| compound | space group | system | method | remark | result |
|---|---|---|---|---|---|
| bare InP(110) | - | O atom (bonded to P of the surface) of adsorbed atomic O, coverage 0.68 per nm² | r²SCAN+rVV10 | - | length of the O-P bond to the substrate 1.51 angstrom; height relative to the topmost heavy atom of the surface before adsorption 1.0 angstrom |
| ordered Ga0.125Al0.875N | Cm | aluminum-site palladium (Pd_Al), chemically ordered alloy, host site 2a with 4-fold N coordination, d_avg = 1.90 Å, in the growth limit that most favors the defect, μ_Pd = -1.05 eV and μ_Al = -2.23 eV vs. the elements | r²SCAN with HSE06 band edges | an unsure finite-size correction; not checked against measurements | formation energy E_f of the defect with charge -3 for a Fermi level at the top of the valence band 16.92 eV |
| hydroxylated α-Al2O3(0001), with 15.3 bridging OH per nm² | - | band of the rock of CH3 bonded to C (mixed with the C-C stretch of CH3 bonded to C; 2 modes per cell) at the reacting site after the step O-H* + Ru(EtCp)2 → O-Ru(EtCp)* + EtCpH, 1.4 nm² cell | DFT (PBEsol) | not checked against measurements; the product may have lower forms; rough, from few k-points | infrared band strength per cell, summed over the two in-plane axes 3.8 km/mol |
| a-InGaZnO (In:Ga:Zn = 1:4:1) | - | O atom (bonded to 1 In and 2 Ga at 1.85 to 2.16 Å), no defects, quench #8 | HSE06 on r²SCAN geometries | such values missed their lab check; a learned potential made the glass | NQCC C_Q for ¹⁷O 5.63 MHz |
| bare W(110) | - | one impact of a neutral 50 eV Ar atom, incident along the normal, on a line that passes 1.57 Å from W at the top and 1.69 Å from W at the top, slab at 0 K, depths below the host's highest atom, negative above it | r²SCAN molecular dynamics | one trajectory, not a mean | depth z of the projectile 0.8 fs into the simulation -3.97 angstrom; depth z of the projectile 5 fs into the simulation -3.32 angstrom; depth z of the projectile 9.2 fs into the simulation -2.67 angstrom; depth z of the projectile 13.4 fs into the simulation -2.02 angstrom; depth z of the projectile 17.7 fs into the simulation -1.37 angstrom; depth z of the projectile 22.4 fs into the simulation -0.73 angstrom |
| AlH(CH3)2* → Al(CH3)2* + H* on F-precovered, Al-terminated Al3Ti(110) (15.0 F/nm²) | - | periodic surface cell of 1.4 square nanometres | r²SCAN+rVV10//rev-vdW-DF2 | the same calculation in rev-vdW-DF2 missed its lab check on clean surfaces' barriers; the layer has a lower arrangement that the search missed; the saddle has no imaginary mode on a rigid slab; the surface itself rearranges; may include a further rebuilding of the surface; it binds differently on the clean surface | coverage-induced shift of the transition-state energy from its clean-surface value, both relative to the gas phase 0.40 eV |
| interstitial hydrogen in amorphous indium tungsten oxide (In:W = 14:1) | - | S3 (156-atom structural model) | r²SCAN + transition-state theory | a learned potential made the glass; the activation energy is too high, to judge by measurements on In-Ga-Zn oxides | E_a(D) of the defect (q = +1, 100–400 °C) 1.18 eV; log10 of the diffusion prefactor in cm²/s (charge +1, 100 to 400 °C) -2.2 |
| P42/nmc tetragonal Hf0.5Zr0.5O2 containing 3.12% silicon and 3.12% cerium on the metal sites | - | zero pressure, one Hf15Zr15SiCeO64 SQS | r²SCAN+rVV10 | this method missed its lab check; the tetragonal cell is distorted, and is tetragonal only on average | mean static dielectric constant at fixed strain 38.8; lowest principal low-frequency permittivity at constant strain, electronic plus ionic 19.7; intermediate principal static dielectric constant at constant strain 42.0; highest principal component of the static clamped-strain permittivity 54.9 |
| Zn_Hf near the a-HfO2/a-InGaZn4O7 interface | - | site 2.5 Å deep on the a-HfO2 side of interface 1, coordinated by 7 O, E_F = E_VBM(a-InGaZn4O7), μ_Zn and μ_Hf from bulk hcp Zn and hcp Hf | HISS | one site in one model; not converged with the cell's size; a hybrid's energy for a metal is a doubtful reference; not checked against measurements | E^f (q = +2) 5.22 eV |
| Ti–N bond cleavage in TiF3-NH2 (a cluster model of an oxidized titanium nitride surface) by HCl in aqueous solution | - | reactants plus 3 explicit H2O, preformed etchant complex conc. 1 M, incoming group attaches to the metal first | ωB97M-V/SMD//B3LYP-D4 | this method missed its lab check; the change with temperature is unreliable; the metal has fewer neighbors than in many solids, so may react far more easily than its film; the metal may hold too few waters; ωB97M-V's barriers on metals are below measured ones | Gibbs free energy barrier at 80 °C (largest rise from the reactants or any preceding minimum) 64.5 kJ mol⁻¹; per-bond log10 TST rate (rate in s⁻¹) for 1 M preassociated etchant at T = 80 °C 3.3 |
| a-Ta2O5 (4.7 OH/nm²) | - | surface O atom (bonded to 2 H and Ta; donating an H bond to O; 2.3 Å below the adsorbate-free surface's top heavy atom) beside the adsorbed product of the step O-H* + O-TaCl4* → (O)2TaCl3* + HCl (earlier: TaCl5 binds at O-H and loses Cl as HCl), areal coverage of 0.79 per square nanometer | HSE06 ΔSCF on r²SCAN+rVV10 geometries | its lab check passed, but had no case like this; one small patch, and a learned potential made the glass; the surface is metastable, as it has a lower form; the product may have lower forms | E_B(O 1s) (adsorbate-free surface E_vac = 0, calibrated to one experimental line) 538.80 eV; ΔE_B(O 1s) relative to the substrate line 3.48 eV |
| the reaction AlH2(N(CH3)2)* → AlH(N(CH3)2)* + H* on Al-terminated Ni2Al3(10-11) | - | - | RPBE//rev-vdW-DF2 | - | activation energy from the adsorbed reactant 0.53 eV; transition-state level on the energy profile, with the gas-phase reactant as zero -1.28 eV |
| rhombohedral InGaZnO4 (R3m) with Ce substituting for 11.1% of the In (1.4×10²¹ dopants per cm³) | - | non-SOC calculation, crystal with distinct Ga and Zn layers, ordered array of charge-neutral dopants, undoped lattice constants from r2SCAN | HSE06 on r²SCAN geometries | not checked against measurements | v_doped/v_undoped (conduction band velocity, supercell folding corrected, at the filling level for one electron per dopant) 1; fraction of spectral weight remaining in the unfolded conduction band at the one-electron-per-dopant filling level 95 %; site-projected CB weight on Ce (at the filling level for 1 electron/dopant) 0.5 %; pre-doping CB weight on the replaced atom at E_F for 1 e⁻ per dopant 2.9 % |
| HfZrO4 | Pc | Al on Hf's site next to F on O's site, polar orthorhombic phase, Hf and Zr in alternate (001) planes, charge +1, spin 1/2, on the O site with 2 Hf and 1 Zr at a mean 2.11 Å, about C1 symmetry, nucleus: O with 1 Al at 1.96 Å, 1 Zr at 2.43 Å and 1 Hf at 2.46 Å, with the most spin | r²SCAN on HSE06 geometries | a lower, rearranged state exists | nuclear quadrupole coupling constant of ¹⁷O -13.1 MHz; spin density integrated over the atom's Voronoi cell 0.822 electrons |
| gas-phase abstraction Mo((CH3)3CN)2(N(CH3)2)2 + OH → Mo(CH3C(CH2)(CH3)N)((CH3)3CN)(N(CH3)2)2 + H2O | - | - | ωB97X-D3(BJ) | - | interatomic distance R(O-H) of the newly created bond in the second product 0.96 angstrom; Mayer's bond order for the new oxygen-hydrogen bond in the second-listed product 1.00; Hirshfeld partial charge q(O) in the second product -0.33 e |
| x = 1.5 composition of a-SiOₓ modeled by Si44O66 | - | reaction Si-O + H2 → Si-H + H-O of one molecule with one Si-O bond, at one 1.66 Å bond picked for a low transition state, with the attacked Si bonded to 2 O and 2 Si, and the leaving O to 2 Si at an angle of 147° to the bond, at the transition state | r²SCAN+rVV10 | the glass is a bond-switching model | partial-Hessian imaginary frequency (remaining host atoms fixed) 862 cm^-1; Si(attacked)–O(leaving) distance 1.90 angstrom; Si–H distance (attacked atom to the molecule's attacking atom) 1.75 angstrom; distance between the attacking H of the molecule and the transferred H 1.19 angstrom; O(leaving)–H(transferred) distance 1.10 angstrom |
| amorphous In-Ga-Zn oxide (In:Ga:Zn = 2:3:1) | - | O atom (neighbours Ga at 1.90 Å (which has 5 O), Ga at 1.99 Å (5 O), In at 2.22 Å (6 O), In at 2.37 Å (6 O)), defect-free, quenched sample 2, 1 eV broadening, energy scale calibrated to ZnO's measured peak | r²SCAN with half a core hole | such values missed their lab check; a learned potential made the glass | O K-edge absorption onset at a cross section of 0.25 Mb 532.61 eV; O K-edge XAS centroid (528–548 eV) 538.96 eV; position of the 1st of 3 absorption peaks at the O K edge 534.6 eV; position of the 2nd of 3 oxygen K-edge absorption peaks 538.4 eV; energy of the 3rd of 3 peaks in the O K-edge XAS spectrum 543.1 eV |
| SiH3N(CH3)2* on Si-terminated NbSi2(10-12) precovered by CH3* at 7.8 nm⁻² | - | periodic surface cell of 1.53 square nanometres | RPBE//rev-vdW-DF2 | may include a further rebuilding of the surface; a rough estimate, and no saddle; the path's top lies elsewhere | energy barrier for the molecule to penetrate the adlayer, relative to the gas phase 1.47 eV |
| transition state of the gas-phase ligand exchange Ni(acac)2 + SiCl4 → Ni(acac)Cl + SiCl3OC(CH3)(CHC(CH3)(O)) | - | triplet path, step 1 of 2; acac: acetylacetonate | ωB97X-D3(BJ) | - | imaginary-mode wavenumber (magnitude) 94 cm^-1; sum of Hirshfeld atomic charges Σq over the fragment from reactant 1 0.02 e; fragment spin population of reactant 1 1.96 |
| ZnO(10-10) (wurtzite), fluorinated, 11.9 F per square nanometre | - | surface Zn atom (bonded to 2 O and 2 F, and to O of the adsorbate; 2.6 Å below the adsorbate-free surface's top heavy atom) beside reacted acetylacetone (enol) (split into C5H7O2 (on Zn) and H (on O)), areal coverage of 0.75 per square nanometer | r²SCAN ΔSCF on r²SCAN+rVV10 geometries | its lab check passed, but had no case like this; the surface is metastable, as it has a lower form; its calibration, in a metal, may not carry over; other products may be lower | E_B(Zn 2p3/2) (adsorbate-free surface E_vac = 0, calibrated to one experimental line) 1028.57 eV |
| NH3* on Al/Co-terminated CoAl(110) precovered with 6.6 AlCl/nm² | - | periodic surface cell of 0.91 square nanometres | rev-vdW-DF2 | - | shortest N–Co bond length between adsorbate and surface 2.06 angstrom; longest intra-adsorbate N-H bond length 1.03 angstrom |
| Sr adatom on free-standing 1L 1H-TaS2 with one V_Ta point defect | - | - | RPBE on rev-vdW-DF2 geometries | the same calculation in r2SCAN+rVV10 missed its lab check | transition-state energy for passing through the sheet, relative to an adatom on the pristine sheet 0.23 eV |
| tetragonal SrTiO3 | I4/mcm | Ag on Ti's site, charge 0, spin 1/2, about C1 symmetry, nucleus: O with 1 Ti at 1.96 Å, 1 Ag at 1.99 Å and 3 Sr at 2.62 to 2.82 Å, 1.99 Å from the atom with the most spin | hybrid DFT (HSE06) | this charge is never the stable one; some of the distortion may be the host's own | oxygen-17 hyperfine interaction tensor eigenvalue closest to zero -8.99 MHz; oxygen-17 hyperfine interaction tensor eigenvalue with the middle absolute value -9.01 MHz; largest-magnitude principal value of the ¹⁷O hyperfine tensor -26.9 MHz; core spin-polarisation contribution to A_iso(¹⁷O) 4.54 MHz |
| SiH3Cl adsorbed on Si-terminated CoSi2(111) precovered with 2.7 Me-amd per nm² | - | 1.49 nm² cell, Me-amd: N,N'-dimethylacetamidinate | r²SCAN+rVV10//rev-vdW-DF2 | the same calculation in rev-vdW-DF2 missed its lab check on clean surfaces; the layer has a lower arrangement that the search missed; the clean surface's cell may differ in width | change in adsorption energy relative to the clean surface (positive = weaker binding) -0.30 eV |
| an O vacancy with added N near the interface of SiO2 on Si(001) (model 2) | - | 0.8 Å into the Si from interface 1 | DFT (r2SCAN) | one site in one model; includes a wider rearrangement of the stack; its depth differs with its charge; the same calculation in HSE06 missed its lab check | E(+1/0) − E_V, with E_V of Si 0.25 eV |
| InAlP2 (P-4m2) with Be on 3.12% of the Al sites (3.4×10²⁰ cm⁻³) | - | ordered alloy, periodic array of neutral dopants, at the undoped r2SCAN lattice, no spin-orbit coupling | LAK on r²SCAN geometries | not checked against measurements | hole Fermi energy E_v − E_F of the undoped host at equal hole density in the rigid-band approximation 0.142 eV; DOS(E_F) of the pristine host under equivalent rigid-band hole doping 4.5e+21 per eV per cm³ |
| a-InGaZnO4 (6.9 OH/nm²) | - | C atom (in C6H19N3OTa; bonded to 3 H and N; one of 6 alike) of the adsorbed product of the step O-Ta(NMe2)4* + H2O → O-Ta(NMe2)3(OH)* + HNMe2 (earlier: Ta(NMe2)5 binds at O-H and loses NMe2 as HNMe2), areal coverage of 0.86 per square nanometer | HSE06 ΔSCF on r²SCAN+rVV10 geometries | its lab check passed, but had no case like this; one small patch, and a learned potential made the glass; the surface is metastable, as it has a lower form; the product may have lower forms | E_B(C 1s) (adsorbate-free surface E_vac = 0, calibrated to one experimental line) 290.25 eV |
| diamond (C) | - | substitutional nickel (Ni_C), charge -2, spin 1, about C3v symmetry, nucleus: C with 4 C at 1.54 to 1.55 Å, 2.96 Å from the atom with the most spin, mean of 3 alike | r²SCAN on HSE06 geometries | in a test radical the isotropic part was over 25% off the all-electron value | ¹³C Fermi contact term a 4.05 MHz; ¹³C anisotropic hyperfine parameter b (A∥ = a + 2b) 0.42 MHz |
| HfF4(100) surface | - | ligand transfer F* + GaCl3 → Cl* + GaFCl2, which hands Cl to a top Hf atom (originally bonded to 6 F), in-plane supercell area: 1.52 nm2 | r²SCAN+rVV10 | - | ΔZPE of activation from the adsorbed state -0.01 eV; difference in zero-point vibrational energy between the transition state and the separated reactants 0.03 eV; ΔZPE of adsorption before reaction 0.04 eV; change in zero-point energy from the separated reactants to the separated products 0.00 eV |
| reaction MoCp2Cl2* + O* → Mo(cyclo[CCHCHCHCH])CpCl2* + OH* on Mo(110) precovered with 9.1 O per nm² | - | periodic surface cell of 1.75 square nanometres | rev-vdW-DF2 | this method missed its lab check on clean surfaces' barriers; the barrier may be far too high, as the path may not begin at the reactant's lowest pose | E_a relative to separately adsorbed reactants 1.65 eV |
| Pt(111)-(2×2) with 0.25 ML of O in fcc sites | - | C atom (in C9H9O3Ru; bonded to 2 H, C and Ru; C-C 1.44 Å, C-Ru 2.21 Å) of the adsorbed product of the step Ru(dmbd)(CO)3 → C9H9O3Ru* + H* (Ru(dmbd)(CO)3 dissociates at a C-H bond of one of the diene's methyls; dmbd = 2,3-dimethylbutadiene), areal coverage of 0.94 per square nanometer | r²SCAN+rVV10 | the program warned about the relaxation's electronic state; the product may have lower forms | carbon–hydrogen bond length 1.09 angstrom; height relative to the topmost heavy atom of the surface before adsorption 2.2 angstrom |
| reaction Ni(tmeda)* → Ni(CH3N(CH2)CH2CH2N(CH3)CH3)* + H* on Al-terminated NiAl(100) | - | tmeda: tetramethylethylenediamine | r²SCAN+rVV10//rev-vdW-DF2 | this method puts whole depositions too far uphill | energy of reaction with all species adsorbed separately -0.84 eV |